DFT results

| Crystal | Space group | Case | Method | Remark | Result |
|---|---|---|---|---|---|
| CrCoPt₆ | P4mm | - | DFT (r2SCAN) | doubtful | lattice parameter c 7.769 Å |
| FeRhPt | I4mm | shear strain of +2.4% between the [001] and [100] directions | DFT-PBEsol | not the ground state | average nearest-neighbor distance 2.559 Å; d_min(Pt–first shell) 2.602 Å; maximum first-shell Pt–neighbour separation r_max 2.791 Å |
| ordered Ta₀.₂₅Nb₀.₇₅CoP | Pm | - | SevenNet-0 (machine-learned potential) | - | V/N 12.9 Å³ per atom |
| TaTi | P4/nmm | -1.5% isotropic strain within the (100) plane | BEEF-vdW | - | V/N 17.6 Å³ per atom |
| MgC₂ (magnesium acetylide) | P4₂/mnm | +1.5% biaxial strain in (110), no Poisson relaxation | GW (G₀W₀@r2SCAN) | - | calculated bandgap energy 4.74 eV |
| BaPb₂Te₃ | P-3m1 | +1% isotropic strain within the (0001) plane | MACE-MPA-0 (machine-learned potential) | - | V/N 38.7 Å³ per atom |
| CuZn2AlTe4 | Aem2 | - | DFT (r2SCAN) | - | configurational energy (I-42m ordering taken as zero) 10.88 meV per atom |
| PdRh3Ni4As2P2 | Amm2 | - | PBEsol+DMFT | - | largest long-lived d-shell local moment in the paramagnetic state 0.045 Bohr magnetons; instantaneous d-shell moment (maximum over sites) 1.208 Bohr magnetons; quasiparticle mass renormalisation 1.166 |
| NaAu3ZrTe4 | P-42m | -2.4% biaxial strain in the (100) plane | DFT (LDA) | - | me* 0.29 m0 |
| Cd₅BeS₃Te₃ | Cm | -3.6% isotropic strain within the (001) plane | DFT-PBEsol | - | V/N 25.9 Å³ per atom |
| RhNiPt₂Al₄ | Imm2 | uniaxial [010] strain of -0.8% | DFT (r2SCAN) | doubtful: the k-mesh, or the interpolation on it, may be too coarse | lattice constant a 5.951 Å; lattice parameter c 12.25 Å |
| BaMgS₂ | Pmmn | - | MACE-MPA-0 (machine-learned potential) | - | K0 51 GPa |
| Ti₆Al₂O | P-3m1 | under an applied pressure of 3 GPa | TASK | - | reflectance at 589 nm 53.38 %; n at 589 nm 3.290; Im(ñ) at 589 nm 3.135; n at 193 nm 1.458; Im(ñ) at 193 nm 1.881 |
| Ir₂NiCuAl₂ | P4mm | - | DFT (LDA) | doubtful: it includes the strain energy of another functional's geometry | formation energy per atom -0.50 eV atom⁻¹ |
| MnGa₂Al₆ | P-62m | uniaxial [0001] strain of -2% | mBEEF | - | DOS within ~0.2 eV of EF 0.284 states/eV per atom; strain energy 1.218 meV per atom; uniaxial stress (tension positive) -2.135 GPa |
| LuBiH₂O₂S₂ | Pm | - | MACE-MPA-0 (machine-learned potential) | - | shear modulus (VRH average) 19.23 GPa; Hill-averaged Young's modulus 50.84 GPa; polycrystalline Poisson's ratio ν (Hill average) 0.322; isotropic aggregate VP 3.464 km s⁻¹; polycrystalline transverse sound velocity 1.776 km s⁻¹; elastic Debye temperature θD 233.1 K |
| 1T-nickel ditelluride | - | - | rVV10 | - | DOS within ~0.2 eV of EF 0.580 states/eV per atom; avg. Fermi velocity vF 5.378 10⁵ m/s; total-energy difference E − E_R-3m -47.03 meV per atom |
| Ag3AuZn2O8 | P-1 | - | GW (G₀W₀@HSE06) | - | calculated bandgap energy 2.47 eV |
| NbZrInAl | P4mm | - | hybrid DFT (HSE06) | doubtful | avg. Fermi velocity vF 5.199 10⁵ m/s |
| Hf3GeO8 | I-42m | - | AM05 | - | calculated smallest valence-to-conduction band gap at the same k-point 4.724 eV |
| Cs₂YbBrCl₃ | Cmme | - | DFT-PBEsol | - | shear modulus (VRH average) 8.69 GPa; Hill-averaged Young's modulus 22.72 GPa; highest phonon frequency at q = 0 for the cell used in the calculation 267.6 cm^-1; configurational energy (Immm ordering taken as zero) -3.019 meV per atom; polycrystalline Poisson's ratio ν (Hill average) 0.306; isotropic aggregate VP 2.734 km s⁻¹ |
| ordered K₀.₆Na₀.₄Br | I4/mmm | - | rSCAN | doubtful: it includes the strain energy of another functional's geometry | formation energy per atom -1.94 eV atom⁻¹ |
| Ti₂MoCoIr₂Si₃ | Amm2 | - | DFT-PBEsol | - | formation energy per atom -0.83 eV atom⁻¹ |
| ScFe₂Ga₄ | I4/mmm | under an applied pressure of 8 GPa | DFT-PBEsol | - | lattice constant a 6.184 Å; lattice parameter c 4.881 Å; mass density 7.748 g/cm^3; average nearest-neighbor distance 2.485 Å; d_min(Fe–first shell) 2.441 Å; maximum first-shell Fe–neighbour separation r_max 2.542 Å |
| Cd₃Zn₃S₄Se₂ | C2/m | - | hybrid DFT (HSE06) | - | calculated smallest valence-to-conduction band gap at the same k-point 1.135 eV |
| Mn₂CoPb | F-43m | - | DFT (r2SCAN) | - | V/N 15.8 Å³ per atom |
| ZrNiSn (zirconium nickel tin) | Cmcm | - | SCAN+rVV10 | - | formation energy per atom -0.49 eV atom⁻¹ |
| MnFe2Pb3 | Cmmm | - | PBEsol+SOC | - | magnetization M 1.31 μB/atom |
| ordered Cd₀.₂₅Hg₀.₂₅Zn₀.₅S | Aem2 | - | Stillinger-Weber (force field) | - | V/N 22.3 Å³ per atom |
| CrZn₁₂ | Im-3 | - | hybrid DFT (HSE06) | not the ground state; doubtful: it includes the strain energy of another functional's geometry | formation energy per atom 0.09 eV atom⁻¹ |
| IrB (iridium monoboride) | Cmcm | - | HSEsol | - | V/N 10.9 Å³ per atom |
| LiAlSiGeO6 | P2 | +1% biaxial strain in the (010) plane | LAK | doubtful: the cell isn't fully relaxed | V/N 14.0 Å³ per atom |